Formula; Symmetry; Case; Theory; Result
M-type LuTaO4; -; -; the study of doping limits (r2SCAN, against HSE06's band edges); "n-type doping limit below the conduction-band bottom 0.53 eV; p-type doping limit above the valence-band top 1.24 eV"
LaTe3; No. 63; (010) face; r2SCAN+rVV10; surface energy 0.18 J/m2